r2SCAN+SOC predicts that a (101)-oriented Ti5ZnSb2 surface (space group I4/mcm) (4.6 Å film) has a density of electronic states g(E) within roughly 0.2 eV on either side of the Fermi level of 1.185 states/eV per atom.